Simulation summary

We ran PBE on the (110) facet of Zr$_{2}$HfN$_{3}$ (I4/mmm) (film thickness 4.6 Å) and found that its density of states within about 0.2 eV of the Fermi level is 0.470 states/eV per atom.
We ran PBEsol on the (11-20) facet of Cd$_{2}$NF (R-3m) (film thickness 6.9 Å) (remark: doubtful) and found that its density of states within about 0.2 eV of the Fermi level is 0.189 states/eV per atom.